First-principles data

crystal & space group & theory & result \\
\hline
SrLa$_3$CoTi$_3$O$_{12}$ & P1, #1 & r2SCAN meta-GGA & calculated density 6.14 g/cm³; formation energy ΔE$_{cp}$ relative to the most competing phases 49 meV atom⁻¹; energy of cohesion 6.67 eV per atom; density of states at the Fermi energy 0.13 per eV per atom \\
Rb$_2$CaMgH$_6$ (rubidium calcium magnesium hydride) & P4/mmm, #123 & r2SCAN meta-GGA & calculated density 2.50 g/cm³; formation energy ΔE$_{cp}$ relative to the most competing phases 28 meV atom⁻¹; energy of cohesion 2.33 eV per atom \\
Mn3GaC2 & P63/mmc & r2SCAN meta-GGA & calculated density 6.82 g/cm³; formation energy ΔE$_{cp}$ relative to the most competing phases 47 meV atom⁻¹; energy of cohesion 4.71 eV per atom; density of states at the Fermi energy 0.19 per eV per atom \\
ThMgPN & P4/nmm & r2SCAN meta-GGA & calculated density 6.47 g/cm³; energy of cohesion 5.44 eV per atom \\